Simulation summary

With DFT (PBE), we obtain for the (10$\bar{1}$0) NiAs-type TiS surface (8.5 Å thick) an average nearest-neighbour interatomic distance of 2.399 angstrom, a film thickness measured between the outermost atomic centers of 7.542 angstrom and a separation of the closest pair of atoms of 2.338 angstrom. Calculations on the (100) Sr$_{2}$TiSnO$_{6}$ surface (No. 87) (8.4 Å thick) with DFT (PBEsol) yield an average nearest-neighbour interatomic distance of 2.036 angstrom, a film thickness measured between the outermost atomic centers of 7.785 angstrom and a separation of the closest pair of atoms of 1.751 angstrom. With DFT-LDA, we obtain for the (010) SnHfS$_{3}$ surface (No. 62) (5.5 Å thick) an average nearest-neighbour interatomic distance of 2.435 angstrom, a film thickness measured between the outermost atomic centers of 5.903 angstrom and a separation of the closest pair of atoms of 2.339 angstrom. Calculations on the (100) CaYAgGe surface (No. 12) (16.6 Å thick) with DFT (PBE) yield an average nearest-neighbour interatomic distance of 2.886 angstrom, a film thickness measured between the outermost atomic centers of 14.19 angstrom and a separation of the closest pair of atoms of 2.685 angstrom. With DFT (PBEsol), we obtain for the (010) ordered In$_{0.5}$Sc$_{0.5}$N surface (No. 8) (8.9 Å thick) an average nearest-neighbour interatomic distance of 2.065 angstrom, a film thickness measured between the outermost atomic centers of 7.051 angstrom and a separation of the closest pair of atoms of 1.962 angstrom. Calculations on the (11-20) surface of GaAlNAs (P3m1) (9.0 Å film) with DFT (PBE) yield an average nearest-neighbour interatomic distance of 2.028 angstrom, a film thickness measured between the outermost atomic centers of 8.413 angstrom and a separation of the closest pair of atoms of 1.812 angstrom. With r2SCAN meta-GGA, we obtain for the (110) rutile SnO$_{2}$ surface (10.1 Å thick) an average nearest-neighbour interatomic distance of 2.023 angstrom, a film thickness measured between the outermost atomic centers of 9.387 angstrom and a separation of the closest pair of atoms of 1.987 angstrom. Calculations on a two-dimensional crystal of SbVSe$_{4}$ (No. 10) (2L) with PBE+D3(BJ) (remark: doubtful: the cells may differ in a second way, such as a distortion that only some of them made, so their differences needn't come from the stated change) yield an average nearest-neighbour interatomic distance of 2.515 angstrom.